{"formula": "InGaZnO4", "sg": "P2/m", "case": "substitutional Al impurity at the Zn site paired with an O self-interstitial, Ga/Zn row ordering, q = +1, point group C1", "xc": "DFT (r2SCAN)", "O-O bond distance at the defect site [Å]": 1.449, "mean Al–O distance (defect Al to 4 O neighbours) [Å]": 1.833, "total magnetic moment (spin contribution) [μ_B]": 0}
{"formula": "an isolated pair of neutral Ar atoms", "case": "lowest electronic state found, relative to the separate atoms", "xc": "scalar-relativistic CCSD(T)", "remark": "the same calculation in r2SCAN missed its lab check on noble gases' repulsion below 80 eV", "interatomic potential energy U(r) at r = 0.5 Å [eV]": 783.2, "interatomic potential energy U(r) at r = 0.6 Å [eV]": 484.4, "interatomic potential energy U(r) at r = 0.7 Å [eV]": 323.0, "interatomic potential energy U(r) at r = 0.8 Å [eV]": 216.7, "interatomic potential energy U(r) at r = 0.9 Å [eV]": 143.8, "interatomic potential energy U(r) at r = 1.1 Å [eV]": 65.27}